Simulation summary

According to r²SCAN+rVV10, EuPaAs₂ in R3̄m, #166 has a density of states at the Fermi energy of 0.93 per eV per atom. According to r²SCAN+rVV10, MgTi₃Se₆ in P2₁/m, #11 has a density of states at the Fermi energy of 0.23 per eV per atom. According to r2SCAN meta-GGA, Co₃Ge₂ in P6̄m2, #187 has a density of states at the Fermi energy of 0.89 per eV per atom. According to r2SCAN meta-GGA, DyNiAl4 in Cmcm has a density of states at the Fermi energy of 0.32 per eV per atom. According to r2SCAN meta-GGA, La₈YMg₂ in C2/m, #12 has a density of states at the Fermi energy of 1.13 per eV per atom. According to r2SCAN meta-GGA, MgAu₄Al₂ in P6₃/mmc, #194 has a density of states at the Fermi energy of 0.20 per eV per atom. According to r2SCAN meta-GGA, Sc₃MgIn in Cmcm, #63 has a density of states at the Fermi energy of 0.66 per eV per atom. According to r2SCAN meta-GGA, Ni₃S₂ in Cmcm, #63 has a density of states at the Fermi energy of 0.50 per eV per atom. According to r²SCAN+U, BaYMn2O6 in C2/m has a density of states at the Fermi energy of 0.12 per eV per atom. According to r2SCAN meta-GGA, Y₃CoGa₃Si₂ in P6̄2m, #189 has a density of states at the Fermi energy of 0.23 per eV per atom. According to r2SCAN meta-GGA, Sc₆PtAg₅ in Immm, #71 has a density of states at the Fermi energy of 0.66 per eV per atom. According to r2SCAN meta-GGA, LaMgCoGa₂ in P4/mmm, #123 has a density of states at the Fermi energy of 0.16 per eV per atom.